DFT (r2SCAN) gives hexagonal AlHf4N2S [P-6m2] an average volume of aluminum atoms by Bader partitioning of 22.6 Å³, an average volume of hafnium atoms by Bader partitioning of 13.5 Å³, an average volume of nitrogen atoms by Bader partitioning of 12.0 Å³ and an average volume of sulfur atoms by Bader partitioning of 19.3 Å³.
DFT (r2SCAN) gives tetragonal Ir3Zn5 [I4/mmm] an average volume of iridium atoms by Bader partitioning of 18.5 Å³ and an average volume of zinc atoms by Bader partitioning of 10.6 Å³.
r2SCAN+U gives Y2NiCoO6 [P21/c] an average volume of yttrium atoms by Bader partitioning of 11.8 Å³, an average volume of nickel atoms by Bader partitioning of 8.1 Å³, an average volume of cobalt atoms by Bader partitioning of 6.7 Å³ and an average volume of oxygen atoms by Bader partitioning of 11.4 Å³.
DFT (r2SCAN) predicts that tetragonal EuPd2Sb2 [P4/nmm] has an average volume of europium atoms by Bader partitioning of 21.1 Å³, an average volume of palladium atoms by Bader partitioning of 21.7 Å³ and an average volume of antimony atoms by Bader partitioning of 25.1 Å³.
DFT (r2SCAN) predicts that Ti2FeAs [P21/m] has an average volume of titanium atoms by Bader partitioning of 10.8 Å³, an average volume of iron atoms by Bader partitioning of 17.3 Å³ and an average volume of arsenic atoms by Bader partitioning of 21.8 Å³.
DFT (r2SCAN) predicts that triclinic GaCr3S5 [P1] has an average volume of gallium atoms by Bader partitioning of 26.4 Å³, an average volume of chromium atoms by Bader partitioning of 9.5 Å³ and an average volume of sulfur atoms by Bader partitioning of 23.3 Å³.
DFT (r2SCAN) predicts that monoclinic Cs(H3PO4)(H2PO4) [P21/c] has an average volume of cesium atoms by Bader partitioning of 38.0 Å³, an average volume of hydrogen atoms by Bader partitioning of 1.3 Å³, an average volume of phosphorus atoms by Bader partitioning of 2.9 Å³ and an average volume of oxygen atoms by Bader partitioning of 18.1 Å³.
DFT (r2SCAN) gives trigonal Ti2Rh3Ga [P-3m1] an average volume of titanium atoms by Bader partitioning of 9.3 Å³, an average volume of rhodium atoms by Bader partitioning of 18.4 Å³ and an average volume of gallium atoms by Bader partitioning of 11.9 Å³.
r2SCAN+rVV10 gives trigonal Rb3Ag2CaCl9 [P-3m1] an average volume of rubidium atoms by Bader partitioning of 29.2 Å³, an average volume of silver atoms by Bader partitioning of 15.5 Å³, an average volume of calcium atoms by Bader partitioning of 12.3 Å³ and an average volume of chlorine atoms by Bader partitioning of 30.9 Å³.
DFT (r2SCAN) predicts that CaPd6Sb4 [P-6m2] has an average volume of calcium atoms by Bader partitioning of 14.4 Å³, an average volume of palladium atoms by Bader partitioning of 19.0 Å³ and an average volume of antimony atoms by Bader partitioning of 21.8 Å³.
DFT (r2SCAN) predicts that hexagonal Sc2ZrGa6 [P6/mmm] has an average volume of scandium atoms by Bader partitioning of 12.0 Å³, an average volume of zirconium atoms by Bader partitioning of 15.8 Å³ and an average volume of gallium atoms by Bader partitioning of 19.6 Å³.
DFT (r2SCAN) predicts that rhombohedral Ca5Al9 [R-3m] has an average volume of calcium atoms by Bader partitioning of 15.3 Å³ and an average volume of aluminum atoms by Bader partitioning of 26.5 Å³.
r2SCAN+rVV10 gives orthorhombic RbCeZnSe3 [Cmcm] an average volume of rubidium atoms by Bader partitioning of 28.6 Å³, an average volume of cerium atoms by Bader partitioning of 20.8 Å³, an average volume of zinc atoms by Bader partitioning of 14.8 Å³ and an average volume of selenium atoms by Bader partitioning of 38.3 Å³.
DFT (r2SCAN) predicts that Y3NiIn5 [P-62m] has an average volume of yttrium atoms by Bader partitioning of 17.5 Å³, an average volume of nickel atoms by Bader partitioning of 19.4 Å³ and an average volume of indium atoms by Bader partitioning of 27.9 Å³.
DFT (r2SCAN) predicts that CaNiPN [P4/nmm] has an average volume of calcium atoms by Bader partitioning of 12.1 Å³, an average volume of nickel atoms by Bader partitioning of 11.7 Å³, an average volume of phosphorus atoms by Bader partitioning of 13.2 Å³ and an average volume of nitrogen atoms by Bader partitioning of 16.8 Å³.
DFT (r2SCAN) gives tetragonal Nb3Mo4 [I4/mmm] an average volume of niobium atoms by Bader partitioning of 15.0 Å³ and an average volume of molybdenum atoms by Bader partitioning of 17.7 Å³.
r2SCAN+U gives cubic Cs2CdNiF6 [Fm-3m] an average volume of cesium atoms by Bader partitioning of 28.9 Å³, an average volume of cadmium atoms by Bader partitioning of 14.0 Å³, an average volume of nickel atoms by Bader partitioning of 9.0 Å³ and an average volume of fluorine atoms by Bader partitioning of 13.4 Å³.
r2SCAN+U gives Egyptian blue (CaCuSi4O10) an average volume of calcium atoms by Bader partitioning of 12.0 Å³, an average volume of copper atoms by Bader partitioning of 13.1 Å³, an average volume of silicon atoms by Bader partitioning of 2.7 Å³ and an average volume of oxygen atoms by Bader partitioning of 16.5 Å³.
r2SCAN+rVV10 predicts that monoclinic C18H16N2PtS2 [Cc] has an average volume of nitrogen atoms by Bader partitioning of 11.4 Å³, an average volume of hydrogen atoms by Bader partitioning of 6.5 Å³, an average volume of platinum atoms by Bader partitioning of 24.3 Å³, an average volume of carbon atoms by Bader partitioning of 10.0 Å³ and an average volume of sulfur atoms by Bader partitioning of 27.8 Å³.
DFT (r2SCAN) gives TaNb4Sn [C2/m] an average volume of tantalum atoms by Bader partitioning of 18.8 Å³, an average volume of niobium atoms by Bader partitioning of 17.6 Å³ and an average volume of tin atoms by Bader partitioning of 22.6 Å³.
r2SCAN+U gives rhombohedral KNiP3O9 [R3] an average volume of potassium atoms by Bader partitioning of 19.8 Å³, an average volume of nickel atoms by Bader partitioning of 8.7 Å³, an average volume of phosphorus atoms by Bader partitioning of 3.0 Å³ and an average volume of oxygen atoms by Bader partitioning of 16.3 Å³.
DFT (r2SCAN) predicts that Zn3(HPO4)(SeO3)2·H2O [P-1] has an average volume of zinc atoms by Bader partitioning of 9.2 Å³, an average volume of hydrogen atoms by Bader partitioning of 1.7 Å³, an average volume of phosphorus atoms by Bader partitioning of 2.8 Å³, an average volume of selenium atoms by Bader partitioning of 16.7 Å³ and an average volume of oxygen atoms by Bader partitioning of 14.7 Å³.
r2SCAN+rVV10 gives rhombohedral Sb3As2 [R-3m] an average volume of antimony atoms by Bader partitioning of 26.0 Å³ and an average volume of arsenic atoms by Bader partitioning of 23.6 Å³.
r2SCAN+U gives monazite cerium phosphate an average volume of cerium atoms by Bader partitioning of 17.0 Å³, an average volume of phosphorus atoms by Bader partitioning of 2.7 Å³ and an average volume of oxygen atoms by Bader partitioning of 14.0 Å³.
r2SCAN+rVV10 predicts that K2AsBr5 [I4mm] has an average volume of potassium atoms by Bader partitioning of 23.1 Å³, an average volume of arsenic atoms by Bader partitioning of 18.8 Å³ and an average volume of bromine atoms by Bader partitioning of 38.3 Å³.
DFT (r2SCAN) gives tetragonal Ir2FeGa [P4/mmm] an average volume of iridium atoms by Bader partitioning of 17.9 Å³, an average volume of iron atoms by Bader partitioning of 9.3 Å³ and an average volume of gallium atoms by Bader partitioning of 9.7 Å³.
DFT (r2SCAN) gives tetragonal Cs2PdF4 [P4/mmm] an average volume of cesium atoms by Bader partitioning of 34.5 Å³, an average volume of palladium atoms by Bader partitioning of 19.8 Å³ and an average volume of fluorine atoms by Bader partitioning of 15.9 Å³.
DFT (r2SCAN) gives rhombohedral ScHf2Co9 [R-3m] an average volume of scandium atoms by Bader partitioning of 10.7 Å³, an average volume of hafnium atoms by Bader partitioning of 13.6 Å³ and an average volume of cobalt atoms by Bader partitioning of 13.4 Å³.
DFT (r2SCAN) predicts that AgPdO(PO4) [P-1] has an average volume of silver atoms by Bader partitioning of 17.1 Å³, an average volume of palladium atoms by Bader partitioning of 11.5 Å³, an average volume of phosphorus atoms by Bader partitioning of 2.9 Å³ and an average volume of oxygen atoms by Bader partitioning of 12.6 Å³.
DFT (r2SCAN) predicts that monoclinic CoPd6Cu3 [P21/m] has an average volume of cobalt atoms by Bader partitioning of 10.8 Å³, an average volume of palladium atoms by Bader partitioning of 15.5 Å³ and an average volume of copper atoms by Bader partitioning of 11.2 Å³.
DFT (r2SCAN) gives SrLaCuSi3 [Fmmm] an average volume of strontium atoms by Bader partitioning of 18.7 Å³, an average volume of lanthanum atoms by Bader partitioning of 23.4 Å³, an average volume of copper atoms by Bader partitioning of 18.6 Å³ and an average volume of silicon atoms by Bader partitioning of 23.8 Å³.
r2SCAN+rVV10 predicts that tetragonal RaAc2ZnS5 [I4/mcm] has an average volume of radium atoms by Bader partitioning of 30.3 Å³, an average volume of zinc atoms by Bader partitioning of 12.6 Å³, an average volume of actinium atoms by Bader partitioning of 23.4 Å³ and an average volume of sulfur atoms by Bader partitioning of 28.8 Å³.